DFT results

compound & symmetry & system & method & result \\
\hline
In$_2$Ge$_2$O$_7$ & Fd$\bar{3}$m & Mn$_{Ge}$ center, substitution level 1/8 & r2SCAN & cell parameter a 9.736 Å; average bond length at the dopant site (6 nearest neighbors) 1.886 Å; ΔV$_{atom}$/V$_{atom}$ -0.056 % \\
Ba$_2$Zn$_4$In$_3$Sn & P$\bar{4}$m2 & Al$_{Zn}$ center (site 2 of 3), substitution level 1/16 & r2SCAN & cell parameter a 4.707 Å; length of lattice vector c 11.53 Å; average bond length at the dopant site (4 nearest neighbors) 2.806 Å; ΔV$_{atom}$/V$_{atom}$ 0.151 % \\